Formula  Symmetry  Case  Method  Remark  Result
KCsAs2O4  C2  with the lattice vectors of CsKSb2O4  r2SCAN  -  lowest optical phonon at the zone centre (negative if imaginary) -158.0 cm⁻¹; mean electronic relative permittivity 2.962; long-wavelength refractive index (mean over directions) 1.721
lanthanum ruthenium indium boride (LaRu2In2B)  P4/mmm  -  PET-OMat-S (machine-learned potential)  -  bulk modulus 121 GPa
erbium bismuth nitride (Er2BiN2)  I4/mmm  -  HSE06  -  calculated band gap 0.00 eV
Al6P3As2Sb  P-4m2  -  r2SCAN  without LO-TO splitting  highest zone-center phonon 447 cm-1
WZrS2Se2  P3m1  on the lattice of WVS2Se2  LDA  -  calculated band gap 0.00 eV
intermetallic ScRhCoCd  Imm2  -  PBEsol  -  density of states within about 0.4 eV of the Fermi level 1.099 states/eV per atom; highest zone-centre vibration of the computed cell 227.1 cm⁻¹; largest spin moment on one atom 0.359 μB
MgGeSe3  R-3  -  revTPSS  doubtful: it includes the strain energy of another functional's geometry  formation energy -0.58 eV/atom
NaRuF6  R-3  -  r2SCAN+SOC  -  magnetic moment 0.37 μB/atom